Simulation summary

Within r²SCAN, Hf4 O4 Ti3 Zr1 (Cm) is found to have a shortest distance from O to its first shell of neighbours of 2.161 Å and a longest distance from O to its first shell of neighbours of 2.327 Å.
Cd1 F3 Na1 (Pm3̄m) was studied in r2SCAN+rVV10, where its volume equals 16.5 Å³/atom.
In4 Ti5 (I4/mmm) was studied in SCAN+rVV10, where its density of states within about 0.2 eV of the Fermi level equals 0.630 states/eV per atom.
Within PET-MAD-S 1.6 (machine-learned potential), Hf4 Mo1 N4 (I4/m) (lattice fixed to that of Hf₄ZrN₄) is found to have a shear modulus (Hill average) of 106.5 GPa, a Young's modulus (Hill average) of 268.4 GPa, an elastic constant C11 of 317.1 GPa, an elastic constant C12 of 149.8 GPa, an elastic constant C13 of 74.05 GPa and an elastic constant C33 of 456.6 GPa.
Ge2 O7 Pb1 Ti1 (C2) was studied in r²SCAN, where its calculated band gap equals 2.64 eV.
Within GGA-PBEsol, Br4 Cl2 Cs2 S1 (I4/mmm) is found to have a volume of 31.7 Å³/atom.
Al1 As3 In2 (Cm) was studied in SevenNet-0 (machine-learned potential), where its volume equals 27.5 Å³/atom.
Within GGA-PBEsol, Cs1 Te5 Ti1 U1 (Pmma) (under biaxial strain of +0.8% in the (001) plane) (remark: doubtful) is found to have an energy relative to the unstrained cell of 0.813 meV/atom.